DFT results

formula & symmetry & case & theory & remark & result \\
\hline
Al$_{2}$Ga$_{3}$P$_{4}$Sb & No. 8 & (010) slab, t$_{film}$ = 5.9 Å & HISS & - & ionisation energy 6.01 eV \\
IrInO4 & P2/c & (001) surface, 10.6 Å film & HISS+SOC & doubtful & calculated band-gap energy 1.63 eV \\
AgPt$_{12}$Zn$_{3}$ & No. 123 & neutral platinum-site vacancy (V$_{Pt}$) (site 5 of 5), supercell of 32 atoms & MS0 & - & electronic density of states near the Fermi level (within about 0.4 eV) 0.745 states/eV per atom \\
Ag$_{3}$BrSe$_{3}$Te & No. 160 & - & rev-vdW-DF2 & - & calculated widest band gap in the vicinity of the Fermi level 0.777 eV; calculated E$_{LUMO}$ − E$_{HOMO}$ 0.777 eV \\